Simulation summary

ScZr2 (C2/m, no. 12) by r²SCAN => plasma energy ħω_p 2.69 eV, square root of the mean-square Fermi velocity 2.56 ×10⁵ m/s, bulk resistivity × electron mean free path 19.8 ×10⁻¹⁶ Ω m², smallest intraband plasma frequency 2.26 eV, highest plasma frequency ω_p in any direction 3.07 eV, resistivity–mean free path product along the best axis 15.1 ×10⁻¹⁶ Ω m²
CdV2O(PO4)2 (Pnma) by r2SCAN+U => convex hull distance ΔE_hull 0.0 meV/atom, ρ_calc 4.24 g/cc
Ni9Ta2Zn (P4/mmm, no. 123) by r²SCAN => N(E_F) including spin-orbit coupling 0.11 per eV per atom, cohesive energy including spin-orbit coupling 5.09 eV per atom
potassium beryllium fluoroborate (R32, no. 155) by r²SCAN => electron effective mass m* 0.59 mₑ
IrNi2Pd (R-3m, no. 166), Ir-193 Mossbauer data by r²SCAN => δ(Ir) relative to metallic Ir 0.67 mm/s
Al4Ge2RuY2 (I4/mmm, no. 139) by r²SCAN => ⟨ε_2^inter⟩ (800–2500 nm) 25
Br8OPa2 (Immm, no. 71) by r2SCAN+rVV10 => Pa 6d PDOS per atom integrated over occupied states 1.9, Pa 6d-band center vs. VBM (occupied states) -2.49 eV, Pa 5f PDOS per atom integrated over occupied states 1.6, Pa 5f-band center vs. VBM (occupied states) -1.28 eV, O 2p PDOS per atom integrated over occupied states 4.4, O 2p-band center vs. VBM (occupied states) -3.66 eV
La2Pt4CuGa3 (P-4m2) by r²SCAN => plasma energy ħω_p 3.93 eV, square root of the mean-square Fermi velocity 5.22 ×10⁵ m/s, bulk resistivity × electron mean free path 17.5 ×10⁻¹⁶ Ω m², smallest intraband plasma frequency 3.02 eV, highest plasma frequency ω_p in any direction 4.31 eV, resistivity–mean free path product along the best axis 14.3 ×10⁻¹⁶ Ω m²
C12H8AgF3N2O4S (P-1) by r2SCAN + SOC => spin-orbit-induced spin splitting in the valence band 0.00 meV, valence-band spin-splitting coefficient α 0.00 eV Å, CB spin splitting 0.00 meV, k-linear conduction-band spin-splitting coefficient 0.00 eV Å
C26H30N4S4 (P-1, no. 2) by r2SCAN+rVV10 => energy separation between the two highest valence bands 0.64 eV
tin selenohypodiphosphate (P21/c, no. 14) by r2SCAN+rVV10 => effective electron mass at 6° to the a* axis 0.26 mₑ, effective mass of electrons at an angle of 6° to the crystallographic c axis 1.3 mₑ, effective electron mass in the b direction 2.0 mₑ
Tl2TiCl4F2 (C2/m) by r2SCAN+rVV10 => average Tl Bader charge 0.82 e, average Ti Bader charge 2.27 e, average Cl Bader charge -0.63 e, average F Bader charge -0.69 e